First-principles data

## SrCa₃S₂Cl₄ (Pm, #6)
r2SCAN+D3(BJ) results
electron effective mass: 0.76 m_e

## Sr₃PdGa₃ (P1̄, #2), neutral Ga vacancy (VGa) (next to 1 Ga and 1 Pd), 28 atoms/cell
HSE06 results
density of states within about 0.4 eV of the Fermi level: 0.565 states/eV per atom

## Zr₆VGa₂(101̄0) surface (P6̄2m, #189), d_slab = 19.6 Å
HSE06 results
work function: 3.57 eV

## Ti₂N(101̄1) surface (P3̄1m, #162), d_slab = 6.5 Å
HSE06 results
calculated band gap: 0.00 eV